Q: What does DD-PBE0 on HSE06 geometries give for Y at an interstitial site in c-Si (charge 0, spin 3/2, about Td symmetry, nucleus: Si with 4 Si at 2.30 to 2.35 Å, 4.86 Å from the atom with the most spin, mean of 4 alike) (remark: the ground state is unsure; probably depends on the cell's size; the isotropic part lacks core polarization)?
A: The ²⁹Si isotropic hf coupling (Axx + Ayy + Azz)/3 is -6.34 MHz and the ²⁹Si dipolar hyperfine coupling T (A∥ = a_iso + 2T) is 0.10 MHz.